| compound | symmetry | case | method | remark | result |
|---|---|---|---|---|---|
| MFM capacitor at V = 0 (film: Pca21 Hf$_{0.5}$Zr$_{0.5}$O$_2$ (001), both electrodes: HfN (111) with Hf termination) | - | 8 cation planes thick, ordered alloy, rock-salt HfN strained to fit the film, abrupt single-domain model, polarization counted from cubic fluorite, planes counted from the interface that the polarization points away from | r²SCAN+rVV10 | not checked against measurements; the electrode is strained by up to 5.3%; the film became distorted at an interface | Fermi-level density of states of cation layer 7 0.056 per eV per cation; Fermi-level density of states of cation layer 8 0.36 per eV per cation |
| amorphous In-Ga-Zn oxide (In:Ga:Zn = 1:3:2) | - | O atom (neighbours Ga at 1.94 Å (which has 4 O), Ga at 1.94 Å (4 O), Zn at 2.11 Å (4 O), In at 2.24 Å (5 O); 3.72 Å from the defect) at an O vacancy (charge +2; the missing O was bonded to 2 In, 1 Ga and 1 Zn; nearest metals Ga at 2.1 Å, In at 2.3 Å, Zn at 2.5 Å, In at 2.7 Å and Ga at 3.6 Å) | LAK on r²SCAN geometries | such values missed their lab check; a learned potential made the glass; includes a lasting rearrangement of the glass | C_Q (e²qQ/h) of ¹⁷O -2.23 MHz; quadrupole asymmetry parameter η 0.54 |
| WF$_5$···HF complex in the exit channel of the gas-phase abstraction reaction between WF$_6$ and atomic hydrogen | - | doublet | PBE0-D3(BJ)//ωB97X-D3(BJ) | not checked against measurements; strong spin-orbit coupling is left out | enthalpy minus the summed enthalpies of the isolated reactants, all at 298 K -101.6 kJ/mol |
| the gas-phase dissociative ionization e⁻ + GaMe(OMe)2 → Ga(OMe)2 + CH3⁺ + 2 e⁻ | - | - | ωB97M-V//ωB97X-D3(BJ) | not checked against measurements | E$_{th}$ (thermochemical, 0 K) 13.00 eV |
| Ge-Ge bond-breaking attack of HF$_2$⁻(aq) on the Ge(OH)$_3$-GeH$_3$ cluster model of germanium | - | 3 further explicit waters, etchant at 1 mol/L, associative path | ωB97M-V/C-PCM//B3LYP-D4 | this method missed its lab check | free energy of the product complex with respect to the isolated reactants at 25 °C -19.9 kJ/mol |
| free-standing (11-20) film of 5 cation layers cut from hexagonal (P-3m1) La2O3 | - | indexed on a 3.9 × 3.9 × 6.1 Å cell, bare | r²SCAN+rVV10 | the same calculation in HSE06 missed its lab check; the k-mesh can miss a band edge | IP (bulk VBM, average of both sides) 4.39 eV |
| gas-phase dissociative electron attachment e⁻ + Si(CH2Ph)Cl3 → Si(CH2Ph)Cl2 + Cl⁻ | - | - | ωB97M-V//ωB97X-D3(BJ) | not checked against measurements | E$_{th}$ (thermochemical, 0 K) 1.28 eV |
| oxygen vacancy (V_O) in the vicinity of the HfO$_2$/Si(001) interface | - | 3.2 Å into the amorphous HfO2 from interface 2, the lower (001) face of Si against HfO2, at a site bonded to 3 Hf | HISS | one site in one model; not converged with the cell's size; a lower structure may be missing; the same calculation in HSE06 missed its lab check | (+2/+1) charge transition level above the Si VBM 0.41 eV |
| adsorbed H atom on O-precovered Ru(0001), O precoverage 3.9 × 10¹⁴ cm⁻² | - | 1.02 nm² cell | r²SCAN+rVV10//rev-vdW-DF2 | the same calculation in rev-vdW-DF2 missed its lab check on clean surfaces | formation energy relative to H$_2$(g) -0.44 eV; E$_{ads}$ − E$_{ads}$(clean surface), positive if weaker 0.29 eV |
| V_O near the a-Al$_2$O$_3$/a-SiO$_2$ interface | - | 3.7 Å into the amorphous Al2O3 from interface 1, at a site bonded to 3 Al | r²SCAN | one site in one model; includes a wider rearrangement of the stack; not converged with the cell's size; a lower structure may be missing; the same calculation in HSE06 missed its lab check | effective electron correlation energy, U_eff, of the defect in charge state +1 -1.67 eV |
| gas-phase reaction SnH3(NMe2) → SnH2 + HNMe2 | - | - | PBE0-D3(BJ) | not checked against measurements | single-step barrier height in enthalpy at 298 K 171.7 kJ/mol; single-step entropy of activation, ΔS‡, at 298 K and 1 bar 2 J/(mol K) |
| adsorbed TaF$_5$ on alpha-cristobalite SiO$_2$(101), 4.9 single SiOH/nm² | - | coverage 0.61 per nm², intact | r²SCAN+rVV10 | this method missed its lab check; counts from the monomer, though the vapour can be largely dimers | adsorbate binding energy E$_b$ (more negative = stronger binding) -1.36 eV |
| gas-phase reaction Ti(NMe2)3(OSiMe3) → Ti(NMe2)3 + OSiMe3 | - | - | PBE0-D3(BJ) | not checked against measurements | bond dissociation enthalpy (BDE) at 298 K 501.5 kJ/mol; entropy of reaction at 298 K and 1 bar 181 J/(mol K) |
| cobalt (Co) | P6$_3$/mmc | N interstitial at the 1/3⟨11-20⟩(0001) edge dislocation, Burgers vector 1/3⟨11-20⟩, line along ⟨1-100⟩, glide plane (0001), one defect per 8.7 Å of line | RPBE | - | nearest-neighbor distance of N in the bulk 1.86 Å; Löwdin partial charge of N in bulk material -0.92 e; m$_{Hirshfeld}$(N) in the bulk 0.01 Bohr magnetons |
| hydroxylated monoclinic HfO2(001), with 7.6 bridging OH per nm² | - | C atom (in C6H18N3Sn; bonded to 3 H and N; C-N 1.48 Å; one of 5 alike) of the adsorbed product of the step O-H* + Sn(NMe2)4 → O-Sn(NMe2)3* + HNMe2, coverage 0.95 per nm² | r²SCAN+rVV10 | the product may have lower forms | shortest C–H bond length 1.08 Å; maximum C–H bond length 1.10 Å; vertical position with respect to the top non-H surface atom prior to adsorption 2.3 Å |
| reaction GeI$_3$(g) + e⁻ → GeI$_2$(g) + I⁻(g) | - | - | B2GP-PLYP-D3(BJ)//ωB97X-D3(BJ) | not checked against measurements | E$_{th}$ (thermochemical, 0 K) -1.80 eV |